First-principles data

Crystal & Symmetry & Theory & Result \\
\hline
rippite (KNbSi$_{2}$O$_{7}$) & - & r2SCAN & 3p-projected electron count per K site in the occupied bands 6.0; occupied K 3p band center relative to the valence band maximum -11.09 eV; 4d-projected electron count per Nb site in the occupied bands 2.5; occupied Nb 4d band center relative to the valence band maximum -3.45 eV; 3p-projected electron count per Si site in the occupied bands 0.9; occupied Si 3p band center relative to the valence band maximum -4.48 eV \\
Ca$_{2}$NiGa$_{3}$ & Cm, No. 8 & r2SCAN & 3d-projected electron count per Ni site in the occupied bands 9.0; Ni 3d-band center vs. E$_{F}$ (occupied states) -1.58 eV; 4s-projected electron count per Ga site in the occupied bands 1.3; Ga 4s-band center vs. E$_{F}$ (occupied states) -6.25 eV; 4p-projected electron count per Ga site in the occupied bands 2.6; Ga 4p-band center vs. E$_{F}$ (occupied states) -2.46 eV \\
K2Pt(CO3)2 & C2/m & r2SCAN & 3p-projected electron count per K site in the occupied bands 6.0; occupied K 3p band center relative to the valence band maximum -12.51 eV; 5d-projected electron count per Pt site in the occupied bands 8.4; occupied Pt 5d band center relative to the valence band maximum -1.80 eV; 2p-projected electron count per C site in the occupied bands 1.4; occupied C 2p band center relative to the valence band maximum -7.30 eV \\
PaBr$_{4}$F & I4/m, No. 87 & r2SCAN+rVV10 & 6d-projected electron count per Pa site in the occupied bands 1.8; occupied Pa 6d band center relative to the valence band maximum -2.47 eV; 5f-projected electron count per Pa site in the occupied bands 1.6; occupied Pa 5f band center relative to the valence band maximum -1.18 eV; 4p-projected electron count per Br site in the occupied bands 5.1; occupied Br 4p band center relative to the valence band maximum -1.24 eV \\
Na$_{2}$AcPuO$_{6}$ & P2$_{1}$/c, No. 14 & r2SCAN+U & 6d-projected electron count per Ac site in the occupied bands 1.0; occupied Ac 6d band center relative to the valence band maximum -2.28 eV; 5f-projected electron count per Ac site in the occupied bands 0.5; occupied Ac 5f band center relative to the valence band maximum -1.64 eV; 6d-projected electron count per Pu site in the occupied bands 1.7; occupied Pu 6d band center relative to the valence band maximum -2.98 eV \\
KLi2AcCl6 & R3 & r2SCAN+rVV10 & 3p-projected electron count per K site in the occupied bands 6.0; occupied K 3p band center relative to the valence band maximum -11.08 eV; 6d-projected electron count per Ac site in the occupied bands 1.5; 5f-projected electron count per Ac site in the occupied bands 0.4; occupied Ac 5f band center relative to the valence band maximum -1.33 eV; 3p-projected electron count per Cl site in the occupied bands 5.6 \\
C$_{4}$H$_{4}$N$_{6}$S$_{4}$Zn & P2$_{1}$2$_{1}$2$_{1}$, No. 19 & r2SCAN+rVV10 & 1s-projected electron count per H site in the occupied bands 0.5; occupied H 1s band center relative to the valence band maximum -8.25 eV; 3p-projected electron count per S site in the occupied bands 4.2; occupied S 3p band center relative to the valence band maximum -2.91 eV \\
La$_{4}$Ni$_{3}$Pd & Pmm2, No. 25 & r2SCAN & 4d-projected electron count per Pd site in the occupied bands 9.2; Pd 4d-band center vs. E$_{F}$ (occupied states) -3.59 eV \\
Nb$_{4}$AuC$_{2}$Se & P$\bar{6}$m2, No. 187 & r2SCAN & 4d-projected electron count per Nb site in the occupied bands 4.1; Nb 4d-band center vs. E$_{F}$ (occupied states) -3.51 eV; 5d-projected electron count per Au site in the occupied bands 9.6; Au 5d-band center vs. E$_{F}$ (occupied states) -4.59 eV; 2p-projected electron count per C site in the occupied bands 3.2; C 2p-band center vs. E$_{F}$ (occupied states) -4.72 eV \\
La$_{2}$Zn$_{2}$Ge & C2/m, No. 12 & r2SCAN & 4s-projected electron count per Ge site in the occupied bands 1.5; Ge 4s-band center vs. E$_{F}$ (occupied states) -8.56 eV; 4p-projected electron count per Ge site in the occupied bands 3.3; Ge 4p-band center vs. E$_{F}$ (occupied states) -2.35 eV \\
Y$_{8}$Pd$_{2}$Cu & C2/m, No. 12 & r2SCAN & 4d-projected electron count per Y site in the occupied bands 2.1; Y 4d-band center vs. E$_{F}$ (occupied states) -1.31 eV; 4d-projected electron count per Pd site in the occupied bands 9.2; Pd 4d-band center vs. E$_{F}$ (occupied states) -3.41 eV; 3d-projected electron count per Cu site in the occupied bands 9.7; Cu 3d-band center vs. E$_{F}$ (occupied states) -3.00 eV \\
Sr$_{3}$Ni$_{2}$Cu$_{2}$P$_{4}$ & P$\bar{3}$m1, No. 164 & r2SCAN & 3d-projected electron count per Ni site in the occupied bands 8.8; Ni 3d-band center vs. E$_{F}$ (occupied states) -2.22 eV; 3d-projected electron count per Cu site in the occupied bands 9.8; Cu 3d-band center vs. E$_{F}$ (occupied states) -3.39 eV; 3p-projected electron count per P site in the occupied bands 4.4; P 3p-band center vs. E$_{F}$ (occupied states) -3.36 eV \\
Ba$_{5}$As$_{2}$O$_{2}$ & Ima2, No. 46 & r2SCAN+rVV10 & 2p-projected electron count per O site in the occupied bands 5.3; occupied O 2p band center relative to the valence band maximum -2.51 eV \\
SnGeOF2 & C2/m & r2SCAN+rVV10 & 5s-projected electron count per Sn site in the occupied bands 1.6; occupied Sn 5s band center relative to the valence band maximum -3.96 eV; 5p-projected electron count per Sn site in the occupied bands 1.1; occupied Sn 5p band center relative to the valence band maximum -3.18 eV; 4s-projected electron count per Ge site in the occupied bands 1.5; occupied Ge 4s band center relative to the valence band maximum -4.63 eV \\
MgMnP & P4/nmm, No. 129 & r2SCAN & 3d-projected electron count per Mn site in the occupied bands 5.9; Mn 3d-band center vs. E$_{F}$ (occupied states) -2.85 eV; 3p-projected electron count per P site in the occupied bands 4.5; P 3p-band center vs. E$_{F}$ (occupied states) -4.57 eV \\
SrNpO$_{3}$ & Imma, No. 74 & r2SCAN+U & 6d-projected electron count per Np site in the occupied bands 1.5; occupied Np 6d band center relative to the valence band maximum -3.93 eV; 5f-projected electron count per Np site in the occupied bands 3.8; occupied Np 5f band center relative to the valence band maximum -0.85 eV; 2p-projected electron count per O site in the occupied bands 4.9; occupied O 2p band center relative to the valence band maximum -3.11 eV \\
Mg8Au2In & Imm2 & r2SCAN & 5d-projected electron count per Au site in the occupied bands 9.8; Au 5d-band center vs. E$_{F}$ (occupied states) -5.22 eV; 5s-projected electron count per In site in the occupied bands 1.7; In 5s-band center vs. E$_{F}$ (occupied states) -6.08 eV; 5p-projected electron count per In site in the occupied bands 4.0; In 5p-band center vs. E$_{F}$ (occupied states) -2.55 eV \\
Sc$_{6}$Cu$_{7}$Zn$_{16}$ & Fm$\bar{3}$m, No. 225 & r2SCAN & 3d-projected electron count per Sc site in the occupied bands 2.1; Sc 3d-band center vs. E$_{F}$ (occupied states) -1.58 eV; 3d-projected electron count per Cu site in the occupied bands 9.8; Cu 3d-band center vs. E$_{F}$ (occupied states) -3.37 eV; 3d-projected electron count per Zn site in the occupied bands 10; Zn 3d-band center vs. E$_{F}$ (occupied states) -7.53 eV \\
Ba$_{2}$PdGaAl$_{6}$ & R$\bar{3}$m, No. 166 & r2SCAN & 4p-projected electron count per Ga site in the occupied bands 2.6; Ga 4p-band center vs. E$_{F}$ (occupied states) -3.07 eV; 3p-projected electron count per Al site in the occupied bands 2.3; Al 3p-band center vs. E$_{F}$ (occupied states) -3.29 eV \\
Y$_{3}$InGa$_{3}$ & C2/m, No. 12 & r2SCAN & 4d-projected electron count per Y site in the occupied bands 2.0; Y 4d-band center vs. E$_{F}$ (occupied states) -1.73 eV; 5s-projected electron count per In site in the occupied bands 1.0; In 5s-band center vs. E$_{F}$ (occupied states) -6.36 eV; 5p-projected electron count per In site in the occupied bands 2.1; In 5p-band center vs. E$_{F}$ (occupied states) -3.27 eV \\
C$_{12}$H$_{12}$N$_{2}$O$_{4}$ & P$\bar{1}$, No. 2 & r2SCAN+rVV10 & 2p-projected electron count per C site in the occupied bands 2.7; occupied C 2p band center relative to the valence band maximum -4.66 eV; 1s-projected electron count per H site in the occupied bands 0.6; occupied H 1s band center relative to the valence band maximum -5.94 eV; 2p-projected electron count per O site in the occupied bands 4.7; occupied O 2p band center relative to the valence band maximum -3.06 eV \\
pyrite CoS$_{2}$ & - & r2SCAN & 3d-projected electron count per Co site in the occupied bands 7.7; Co 3d-band center vs. E$_{F}$ (occupied states) -2.18 eV; 3p-projected electron count per S site in the occupied bands 4.3; S 3p-band center vs. E$_{F}$ (occupied states) -5.31 eV \\
Rb$_{4}$Mg$_{3}$SnCl$_{12}$ & Im$\bar{3}$m, No. 229 & r2SCAN+rVV10 & 4p-projected electron count per Rb site in the occupied bands 6.0; occupied Rb 4p band center relative to the valence band maximum -9.91 eV; 5s-projected electron count per Sn site in the occupied bands 1.9; occupied Sn 5s band center relative to the valence band maximum -4.19 eV; 5p-projected electron count per Sn site in the occupied bands 1.4; 3p-projected electron count per Cl site in the occupied bands 5.7 \\
CdTaSbO6 & P-31c & r2SCAN & 5p-projected electron count per Sb site in the occupied bands 1.0; occupied Sb 5p band center relative to the valence band maximum -4.34 eV; 2p-projected electron count per O site in the occupied bands 5.0; occupied O 2p band center relative to the valence band maximum -2.14 eV \\